ωB97M-V//ωB97X-D3(BJ) predicts that the gas-phase dissociation YH(NEtMe)2⁻ → Y(NEtMe)2⁻ + H (remark: not checked against measurements) has a D(0 K) of 2.81 eV.

HSE06-D3(BJ)//r2SCAN+rVV10 gives the reaction Sn-O-H* + SiMe3(NMe2) → Sn-O-SiMe3* + HNMe2 (next cycle's ligand exchange; following O-H* + SnCl4 → O-SnCl3* + HCl and then O-SnCl3* + H2O → O-SnCl2(OH)* + HCl and then O-SnCl2(OH)* + H2O → O-SnCl(OH)2* + HCl and then O-SnCl(OH)2* + H2O → O-Sn(OH)3* + HCl; the grafted Sn is bonded to one O and one OH of the surface) on OH-terminated α-cristobalite SiO₂(101) with 4.9 OH nm⁻² as single silanols (lateral cell size 1.63 nm²) (remark: the reference surface relaxed to a lower form; the saddle covers only a later part of the step; the starting fragment isn't quite the equation's) a calculated E_LUMO − E_HOMO of the thin slab in the TS configuration (surface states counted) of 5.01 eV.

rev-vdW-DF2 predicts that SiCl₃N(CH₃)₂/Ti₅Si₃(0001) with mixed Si/Ti termination (remark: the program warned about an electronic state; some starts fell apart, so it may be short-lived) has a smallest bond length between N of the adsorbate and Ti of the surface of 2.47 Å, a smallest bond length between Cl of the adsorbate and Ti of the surface of 2.57 Å, a carbon–nitrogen bond length in the adsorbate of 1.50 Å, a nitrogen–silicon bond length in the adsorbate of 1.76 Å and a maximum Si–Cl bond distance in the adsorbate of 2.16 Å.

HSE06 ΔSCF on r2SCAN+rVV10 geometries gives an F atom (bonded to C; F-C 1.32 Å; one of 2 alike) of intact adsorbed hexafluoroacetylacetone (enol) on bare (001) surface of monoclinic HfO₂ (areal coverage of 0.95 per square nanometer) (remark: not checked against measurements; the surface is metastable, as it has a lower form; at best metastable, as a reacted form is lower; a bond of the surface opens) a ΔEB(F 1s) vs. F bonded to C in gas-phase Hhfac, mean of 3 alike atoms of -0.26 eV.

HSE06 + one-dimensional multiphonon theory gives a vacant Ga site in zinc-blende GaP in F4̄3m (spin state with total moment 2 μB for defect charge -1 and 1 μB for defect charge -2) (remark: the carrier changes its orbital on the way; from an extrapolated curve; other routes probably dominate; such values missed their lab check badly, and real capture can be far faster) a hole capture cross section by direct multiphonon emission at 300 K for the defect in charge state -2 of 1.6e-21 cm², a hole capture cross section by direct multiphonon emission at 150 K for the defect in charge state -2 of 2.3e-23 cm², a hole capture cross section by direct multiphonon emission at 450 K for the defect in charge state -2 of 4.8e-20 cm², a direct multiphonon rate coefficient for hole capture at T = 300 K into the defect with initial charge q = -2 of 2.2e-14 cm³/s and an Ea of the hole-capture cross-section σp(T) around 300 K (initial charge state q = -2) of 0.20 eV.

binary-encounter-Bethe (BEB) theory on G0W0 levels//ωB97X-D3(BJ) predicts that gaseous 4-ClC6H4NH2 (name: 4-chloroaniline) (remark: this method missed its lab check) has a total electron-impact ionization cross section at the peak of 19.8 Å².

r2SCAN predicts that Br bound to the Al vacancy in AuAl₂ in Fm3̄m (4 Au and 6 Al around Br, counting Al vacancy formation relative to pure Al, Br supplied by HBr with loss of H₂) (remark: not checked against measurements) has a solution energy E_sol excluding zero-point energy of 2.89 eV and a zero-point-corrected energy of solution ΔE_sol of 2.88 eV.

r2SCAN predicts that a Ga atom (bonded to 4 O; 3.21 Å from the defect) at interstitial H (charge -1; as H on metal; nearest metals Ga at 1.6 Å, Zn at 1.9 Å, Ga at 3.0 Å, Ga at 3.2 Å and Ga at 3.2 Å) in gallium zinc oxide (amorphous, 5 Ga per 1 Zn) (remark: not checked against measurements; a learned potential made the glass; usually not the lowest form at this charge; without the cell's charged background, about 0.2 eV higher per unit of positive charge; with the core hole its sign may differ) has an initial-state Ga 1s core-level shift (CLS) from the mean Ga binding energy in the defect-free film of 0.08 eV and a change in the atom's initial-state Ga 1s binding energy on introducing the defect of -0.06 eV.